{"compound": "Ni2Pd3", "space_group": "#12", "method": "PBEsol+DMFT at 600 K with a fixed double counting", "magnetic-ion share of the DMFT DOS at the gap edge where that share is smaller (0 if gapless or if a wide band sets the gap) [%]": 0.00}
{"compound": "LaCoN", "space_group": "P42/mmc", "system": "double counting: following, bands: pbesol, kelvin: 600", "method": "PBEsol+DMFT at 600 K", "magnetic-ion share of the DMFT DOS at the gap edge where that share is smaller (0 if gapless or if a wide band sets the gap) [%]": 0.00}
{"compound": "Ba7Tc8O24", "space_group": "#221", "system": "double counting: following, bands: r2scan, kelvin: 600", "method": "r2SCAN+DMFT at 600 K", "magnetic-ion share of the DMFT DOS at the gap edge where that share is smaller (0 if gapless or if a wide band sets the gap) [%]": 0.00}
{"compound": "NbV2O7", "space_group": "#205", "method": "r2SCAN+DMFT at 600 K", "magnetic-ion share of the DMFT DOS at the gap edge where that share is smaller (0 if gapless or if a wide band sets the gap) [%]": 0.00}
{"compound": "Ta2NbC3", "space_group": "#71", "method": "r2SCAN+DMFT at 600 K with a fixed double counting", "magnetic-ion share of the DMFT DOS at the gap edge where that share is smaller (0 if gapless or if a wide band sets the gap) [%]": 0.00}
{"compound": "Cu3Ni2Al3S8", "space_group": "#1", "system": "double counting: fixed, bands: pbesol, kelvin: 600", "method": "PBEsol+DMFT at 600 K with a fixed double counting", "magnetic-ion share of the DMFT DOS at the gap edge where that share is smaller (0 if gapless or if a wide band sets the gap) [%]": 0.00}
{"compound": "ThFe2B2", "space_group": "#65", "method": "PBEsol+DMFT at 600 K with a fixed double counting", "magnetic-ion share of the DMFT DOS at the gap edge where that share is smaller (0 if gapless or if a wide band sets the gap) [%]": 0.00}
{"compound": "Na4Li2ZrTi3Te9", "space_group": "P3m1", "system": "double counting: fixed, bands: r2scan, kelvin: 600", "method": "r2SCAN+DMFT at 600 K with a fixed double counting", "magnetic-ion share of the DMFT DOS at the gap edge where that share is smaller (0 if gapless or if a wide band sets the gap) [%]": 0.00}
{"compound": "CrTa11N12", "space_group": "#189", "method": "PBEsol+DMFT at 600 K", "magnetic-ion share of the DMFT DOS at the gap edge where that share is smaller (0 if gapless or if a wide band sets the gap) [%]": 0.00}
{"compound": "Ni4Pd4Cu", "space_group": "#139", "system": "double counting: fixed, bands: r2scan, kelvin: 600", "method": "r2SCAN+DMFT at 600 K with a fixed double counting", "magnetic-ion share of the DMFT DOS at the gap edge where that share is smaller (0 if gapless or if a wide band sets the gap) [%]": 0.00}
{"compound": "BeMn2F6", "space_group": "#142", "system": "double counting: following, bands: r2scan, kelvin: 600", "method": "r2SCAN+DMFT at 600 K", "magnetic-ion share of the DMFT DOS at the gap edge where that share is smaller (0 if gapless or if a wide band sets the gap) [%]": 89}
{"compound": "Mn2MoGe", "space_group": "#225", "system": "double counting: fixed, bands: r2scan, kelvin: 600", "method": "r2SCAN+DMFT at 600 K with a fixed double counting", "magnetic-ion share of the DMFT DOS at the gap edge where that share is smaller (0 if gapless or if a wide band sets the gap) [%]": 0.00}
{"compound": "Mo2MnAlGe5", "space_group": "C2", "system": "double counting: fixed, bands: pbesol, kelvin: 600", "method": "PBEsol+DMFT at 600 K with a fixed double counting", "magnetic-ion share of the DMFT DOS at the gap edge where that share is smaller (0 if gapless or if a wide band sets the gap) [%]": 0.00}
{"compound": "Ti7SiN8", "space_group": "#225", "method": "r2SCAN+DMFT at 600 K", "magnetic-ion share of the DMFT DOS at the gap edge where that share is smaller (0 if gapless or if a wide band sets the gap) [%]": 0.00}
{"compound": "Sc2Mn3Si", "space_group": "#5", "system": "double counting: fixed, kelvin: 600", "method": "r2SCAN+DMFT at 600 K with a fixed double counting", "magnetic-ion share of the DMFT DOS at the gap edge where that share is smaller (0 if gapless or if a wide band sets the gap) [%]": 0.00}
{"compound": "Fe7CoRh6", "space_group": "R-3", "method": "r2SCAN+DMFT at 600 K with a fixed double counting", "magnetic-ion share of the DMFT DOS at the gap edge where that share is smaller (0 if gapless or if a wide band sets the gap) [%]": 0.00, "average long-lived magnetic moment of the Fe atoms from DMFT [μB]": 2.65}